Calculated properties

wurtzite AlN (P63mc), Ga on Al's site next to a vacancy of N, charge +2, spin 1/2, about Cs symmetry, nucleus: Al with 3 N at 1.83 to 1.84 Å, 3.39 Å from the atom with the most spin, mean of 2 alike by r²SCAN on HSE06 geometries → quadrupole coupling eQVzz/h of ²⁷Al 23.6 MHz, net spin on the atom (in its Voronoi cell) 0.179 electrons